{"compound": "CH₂C(CH)N* → CH₂CCH* + N* on the Al-terminated θ-CuAl₂(001) surface", "method": "optB88-vdW//rev-vdW-DF2", "remark": "not checked against measurements; the surface itself rearranges", "reaction energy with each species adsorbed separately [eV]": -0.69}
{"compound": "reaction Ru(C2H5)Cp(CO)2* + O* → Ru(C2H5)(CO)2* + cyclo[CH(O)CHCHCHCH]* on Ru(0001)", "method": "optB88-vdW//rev-vdW-DF2", "remark": "this method puts whole depositions too far uphill", "reaction energy with each species adsorbed separately [eV]": 0.23}
{"compound": "splitting of CH₂CCO* into co-products CH₂C* and CO* on the (111) face of rhodium", "method": "optB88-vdW//rev-vdW-DF2", "remark": "not checked against measurements", "reaction energy with each species adsorbed separately [eV]": -1.18}
{"compound": "Si₃₂P₄O₇₄ supercell representing PSG with Si/P = 8", "system": "reaction Si-O + HCl → Si-Cl + H-O of one molecule with one Si-O bond, one representative site, d(Si–O) = 1.62 Å, ∠Si–O–Si = 141°, attacked Si bound to 4 O, leaving O to 2 Si", "method": "PBE0-D3(BJ) on r2SCAN+rVV10 geometries", "remark": "the same calculation in r2SCAN+rVV10 missed its lab check on reaction energies; the glass is a bond-switching model; other bonds change too", "ΔE_rxn (vs. free molecule + empty glass, negative = favourable) [eV]": 1.06}
{"compound": "a-Al₂O₃ (7.2 OH/nm²)", "system": "reaction Mo(CO)6 → Mo(CO)5* + CO at a full inhibitor layer of ethanol (bound by EtOH + OH* → C2H5O* + H2O; 5.4 per nm²), less one molecule per cell,, surface cell area 1.11 nm²", "method": "r2SCAN+rVV10", "remark": "not checked against measurements; one patch of a glass that a learned potential made; the separated products may be too high; the slab has a lower form", "energy of the separated products relative to the separated reactants [eV]": 2.11}
{"compound": "the reaction CCCHCHO* → CCCHCO* + H* on Cu(111)", "method": "rev-vdW-DF2", "remark": "not checked against measurements", "reaction energy with each species adsorbed separately [eV]": 0.84}
{"compound": "a-SiO₂ (4.1 OH/nm²)", "system": "reaction phenol → OPh* + H* (by O-H scission, opening one of the surface's Si-O bonds), surface cell area 1.45 nm²", "method": "r2SCAN+rVV10", "remark": "not checked against measurements; one patch of a glass that a learned potential made; the slab has a lower form", "reaction energy with the products still adsorbed, referenced to the separated reactants [eV]": -0.89}
{"compound": "the reaction AlCpCl2* → AlCl2* + (Cp)* on Al-terminated RuAl(100)", "method": "RPBE//rev-vdW-DF2", "remark": "this method puts whole depositions too far uphill", "reaction energy with each species adsorbed separately [eV]": 0.28}
{"compound": "bare TiN(100) surface", "system": "reaction Ru(PhEt)(Et-chd) → Ru(PhEt)* + Et-chd* (Ru(PhEt)(Et-chd) = (1-ethyl-1,4-cyclohexadiene)(ethylbenzene)ruthenium) at a full inhibitor layer of bis(dimethylamino)dimethylsilane (bound by SiMe2(NMe2)2 → SiC4H12N* + C2H6N*; 1.1 per nm²), surface cell area 1.78 nm²", "method": "rev-vdW-DF2//r2SCAN+rVV10", "remark": "not checked against measurements; a spectator ligand has slipped on or left its metal", "reaction energy with the products still adsorbed, referenced to the separated reactants [eV]": -0.28}
{"compound": "bare Mo(110)", "system": "reaction [C4H9S]* + HfCl4 → Cl* + [C4H9S]HfCl3* at a full inhibitor layer of butanethiol (bound by BuSH → C4H9S* + ½ H2; 5.9 per nm²), less one molecule per cell,, 1.54 nm² cell", "method": "optB88-vdW//r2SCAN+rVV10", "remark": "not checked against measurements", "reaction energy with the products still adsorbed, referenced to the separated reactants [eV]": -0.93}
{"compound": "amorphous Si3N4 with 4.3 NH2 and 4.3 NH per nm²", "system": "reaction Mo(CO)6 → Mo(CO)5* + CO at a full inhibitor layer of acetylacetone (enol) (bound by Hacac + NH2* → C5H7O2* + NH3; 3.4 per nm²), less one molecule per cell,, 1.16 nm² cell", "method": "r2SCAN+rVV10", "remark": "not checked against measurements; its edge-sharing tetrahedra may be unusually reactive; one patch of a glass that a learned potential made; the slab has a lower form", "reaction energy with the products still adsorbed, referenced to the separated reactants [eV]": 0.90, "energy of the separated products relative to the separated reactants [eV]": 1.03}
{"compound": "Si₀.₅Ge₀.₅(100) (2×1) reconstruction with one F on each atom of the dimers", "system": "etch step (*Ge)2(*SiF)GeF → the surface without it + GeF2(g) (GeF2 leaving, with its neighbour's F), 1.22 nm² supercell", "method": "rev-vdW-DF2//r2SCAN+rVV10", "remark": "not checked against measurements; for the first to leave a perfect terrace; one random arrangement of the alloy", "ΔE to the adsorbed final state, prior to desorption [eV]": 2.85}
{"compound": "elementary step AlH₂(N(CH₃)₃)* → AlH(N(CH₃)₃)* + H* over the W(110) slab", "method": "optB88-vdW//rev-vdW-DF2", "remark": "this method puts whole depositions too far uphill", "reaction energy with each species adsorbed separately [eV]": -0.13}
{"compound": "Ni(CH₃NC(CH₃)NCH₂)* → Ni* + CH₃NC(CH₃)NCH₂* on Ni(111)", "method": "r2SCAN+rVV10//rev-vdW-DF2", "remark": "this method puts whole depositions too far uphill", "reaction energy with each species adsorbed separately [eV]": 0.16}
{"compound": "reaction SiC* → C* + Si* on Ru/Si-terminated CsCl-type RuSi(110)", "method": "optB88-vdW//rev-vdW-DF2", "remark": "not checked against measurements", "reaction energy with each species adsorbed separately [eV]": 0.30}
{"compound": "splitting of chemisorbed PH₃ into adsorbed PH₂ and a hydrogen adatom on Si-terminated CoSi₂(111)", "method": "RPBE//rev-vdW-DF2", "remark": "not checked against measurements", "reaction energy with each species adsorbed separately [eV]": -0.12}
{"compound": "bond scission in CCC* to give C2* and a carbon adatom on the Si-terminated IrSi(011) facet (axes ordered b < a < c)", "method": "RPBE//rev-vdW-DF2", "remark": "not checked against measurements", "reaction energy with each species adsorbed separately [eV]": 0.77}
{"compound": "C₂H₅* → CH₃CH* + H* on the Si-terminated (101̄1) surface of hexagonal MoSi₂", "method": "optB88-vdW//rev-vdW-DF2", "remark": "not checked against measurements", "reaction energy with each species adsorbed separately [eV]": -0.05}
{"compound": "amorphous Si2N2O with 1.7 NH2, 3.4 OH and 3.4 NH per nm²", "system": "reaction O-H* + SiH3Cl → O-SiH3* + HCl, 1.18 nm² cell", "method": "rev-vdW-DF2//r2SCAN+rVV10", "remark": "not checked against measurements; its edge-sharing tetrahedra may be unusually reactive; one patch of a glass that a learned potential made; the slab has a lower form", "reaction energy with the products still adsorbed, referenced to the separated reactants [eV]": -0.33, "energy of the separated products relative to the separated reactants [eV]": -0.20, "energy required to desorb the gaseous product [eV]": 0.13}
{"compound": "clean Si(111)-2×2 with adatoms", "system": "reaction PH3(g) → PH2* + H* (dissociative adsorption; PH2 goes to the Si rest atom and H to the Si adatom) at an adatom and the nearest rest atom (bare Si and bare Si), 1.54 nm² cell", "method": "RPBE//r2SCAN+rVV10", "remark": "not checked against measurements", "E(product) − E(separated reactants) [eV]": -1.43}
{"compound": "the reaction SiBr2CH3* → SiBrCH3* + Br* on Si-terminated C54-TiSi2(111)", "method": "rev-vdW-DF2", "remark": "not checked against measurements", "reaction energy with each species adsorbed separately [eV]": -0.08}
{"compound": "amorphous TiO2 with 4.1 OH per nm²", "system": "reaction O-H* + Ru(EtCp)2 → O-Ru(EtCp)* + EtCpH (Ru(EtCp)2 = bis(ethylcyclopentadienyl)ruthenium) at a full inhibitor layer of acetylacetone (enol) (bound by Hacac + OH* → C5H7O2* + H2O; 2.0 per nm²), 1.46 nm² cell", "method": "optB88-vdW//r2SCAN+rVV10", "remark": "not checked against measurements; one patch of a glass that a learned potential made", "reaction energy with the products still adsorbed, referenced to the separated reactants [eV]": 0.32, "energy of the separated products relative to the separated reactants [eV]": 0.41}
{"compound": "loss of the acac ligand from Al(acac)(CH₃)* yielding Al(CH₃)* + acac* on the Al/Ir termination of IrAl(110)", "system": "acac: acetylacetonate", "method": "r2SCAN+rVV10//rev-vdW-DF2", "remark": "this method puts whole depositions too far uphill", "reaction energy with each species adsorbed separately [eV]": 0.84}
{"compound": "SiCl₃* ⟶ SiCl₂* + Cl* at the Si-terminated (011) facet of PtSi (lattice constants b < a < c)", "method": "optB88-vdW//rev-vdW-DF2", "remark": "not checked against measurements", "reaction energy with each species adsorbed separately [eV]": -0.31}
{"compound": "dissociation of adsorbed PH into adsorbed H and P on Al/Rh-terminated RhAl(110)", "method": "optB88-vdW//rev-vdW-DF2", "remark": "not checked against measurements", "reaction energy with each species adsorbed separately [eV]": -0.18}
{"compound": "a-HfO₂ (6.7 OH/nm²)", "system": "reaction aniline → aniline* (which only swaps a proton with the surface), surface cell area 1.19 nm²", "method": "r2SCAN+rVV10", "remark": "not checked against measurements; one patch of a glass that a learned potential made; other bonds change too; the step only swaps a proton, and leaves the molecule whole", "reaction energy with the products still adsorbed, referenced to the separated reactants [eV]": -1.37}